First-principles data

MACE-MPA-0 (machine-learned potential) run on BaRh2Sb (R-3m) finished: V/N = 25.7 A^3/atom
r²SCAN run on Y₄Ge₂N (I4/mmm, tetragonal) finished: V/N = 22.8 A^3/atom
PET-OMat-S (machine-learned potential) run on Ru₆CuIr₂Co₆ (Cm, monoclinic) (remark: not the ground state) finished: V/N = 12.7 A^3/atom
EAM (force field) run on Ta₂CoAl₃ (P6₃/mmc, hexagonal) (remark: doubtful: it relaxed to a cell whose proportions differ from the given one's by over 8%) finished: V/N = 16.0 A^3/atom
LDA run on MgMnTe₂ (P-4m2, tetragonal) (remark: not the ground state) finished: V/N = 30.5 A^3/atom
LDA run on Nb₂SbO₇F (Cmmm, orthorhombic) finished: V/N = 11.9 A^3/atom
GGA-PBEsol run on Fe₁₁CoB₄ (Pm, monoclinic) finished: V/N = 9.3 A^3/atom
r2SCAN+rVV10 run on TiPtAu (P4/nmm) finished: V/N = 16.0 A^3/atom
r²SCAN run on CaZnAs (C2/m, monoclinic) finished: V/N = 22.7 A^3/atom
PET-OMat-S (machine-learned potential) run on NbNi₂Si₂ (I4/mmm, tetragonal) finished: V/N = 13.0 A^3/atom
r²SCAN run on Ta₁₂FeOsRu₂ (Cm, monoclinic) finished: V/N = 16.6 A^3/atom
GGA-PBEsol run on Sr₂LaF₈ (Immm, orthorhombic) finished: V/N = 13.6 A^3/atom
MS-B86bl run on Hg₂SiGeS₂ (Pc, monoclinic) finished: V/N = 25.5 A^3/atom
PET-OMAD-S (machine-learned potential) run on LaWN₂ (C2/m, monoclinic) finished: V/N = 14.5 A^3/atom
r²SCAN run on Ba3In2Bi3Sb (Cm) finished: V/N = 38.6 A^3/atom
GGA-PBEsol run on Pd₆Cu₂Ge (P-62m, hexagonal) finished: V/N = 13.9 A^3/atom